Si at an interstitial site in rhombohedral GeTe was studied in HSE06 hybrid DFT, where its shortest Si–Ge separation, defect charge +2 equals 2.48 Å, its shortest Si–Te separation, defect charge -1 equals 2.44 Å and its shortest Si–Te separation, defect charge -2 equals 2.44 Å.